Calculations on a Mn-for-B substitution (MnB) in cubic BN (charge +2, spin 1, about Td symmetry, nucleus: B with 4 N at 1.56 to 1.58 Å, 4.44 Å from the atom with the most spin, mean of 12 alike) with PBEsol on HSE06 geometries yield an isotropic ¹¹B hyperfine coupling a of 0.04 MHz, an axial ¹¹B hyperfine coupling b (A∥ = a + 2b) of 0.28 MHz, a quadrupole coupling eQVzz/h of ¹¹B of 0.29 MHz and a net spin on the atom (in its Voronoi cell) of 0.000 electrons.